Calculated properties

[r²SCAN+rVV10] AsBiSb2Sr6 (P21/c): elastic tensor component C46 = -2.5 GPa
[r²SCAN] O7Te2Zn2 (P1): elastic tensor component C24 = 19.6 GPa, elastic tensor component C25 = -8.7 GPa, elastic tensor component C26 = -13.4 GPa, elastic tensor component C34 = 11.2 GPa, elastic tensor component C35 = -9.9 GPa, elastic tensor component C36 = -5.1 GPa
[r²SCAN+rVV10] Bi4CaScY2 (P2/m): elastic tensor component C46 = 18.8 GPa
[r²SCAN] Mg4NiSn (Immm): elastic tensor component C11 = 97.9 GPa, elastic tensor component C12 = 32.1 GPa, elastic tensor component C13 = 18.2 GPa, elastic tensor component C22 = 70.0 GPa, elastic tensor component C23 = 36.7 GPa, elastic tensor component C33 = 109 GPa
[r²SCAN] ClO3ScSr2 (P4/nmm): elastic tensor component C11 = 160 GPa, elastic tensor component C12 = 70.3 GPa, elastic tensor component C13 = 43.1 GPa, elastic tensor component C33 = 107 GPa, elastic tensor component C44 = 41.6 GPa, elastic tensor component C66 = 72.2 GPa
[r²SCAN] Ba3CrO6 (Cmc21): elastic tensor component C11 = 55.0 GPa, elastic tensor component C12 = 24.7 GPa, elastic tensor component C13 = 25.5 GPa, elastic tensor component C22 = 49.9 GPa, elastic tensor component C23 = 25.4 GPa, elastic tensor component C33 = 83.5 GPa
[r²SCAN] Ba(NH3)(BH4)2 (Pnma): elastic tensor component C11 = 24.1 GPa, elastic tensor component C12 = 9.6 GPa, elastic tensor component C13 = 8.3 GPa, elastic tensor component C22 = 34.9 GPa, elastic tensor component C23 = 14.7 GPa, elastic tensor component C33 = 32.7 GPa
[r²SCAN] AgCaF3 (Pnma): elastic tensor component C44 = 13.3 GPa, elastic tensor component C55 = 29.2 GPa, elastic tensor component C66 = 19.1 GPa
[r²SCAN] VWIrPt (Pmmm): elastic tensor component C11 = 456 GPa, elastic tensor component C12 = 278 GPa, elastic tensor component C13 = 207 GPa, elastic tensor component C22 = 457 GPa, elastic tensor component C23 = 197 GPa, elastic tensor component C33 = 543 GPa
[r²SCAN] Sr2ZnPdO5 (Cmc21): elastic tensor component C11 = 232 GPa, elastic tensor component C12 = 47.9 GPa, elastic tensor component C13 = 50.1 GPa, elastic tensor component C22 = 139 GPa, elastic tensor component C23 = 71.2 GPa, elastic tensor component C33 = 86.8 GPa
[r²SCAN] AuBa2Sn2 (C2/m): elastic tensor component C44 = 26.5 GPa, elastic tensor component C55 = 21.2 GPa, elastic tensor component C66 = 14.2 GPa, elastic tensor component C15 = -4.9 GPa, elastic tensor component C25 = -0.9 GPa, elastic tensor component C35 = -6.3 GPa
[r²SCAN] InY2Zn7 (P-4m2): elastic tensor component C11 = 126 GPa, elastic tensor component C12 = 52.1 GPa, elastic tensor component C13 = 66.4 GPa, elastic tensor component C33 = 121 GPa, elastic tensor component C44 = 46.3 GPa, elastic tensor component C66 = 39.4 GPa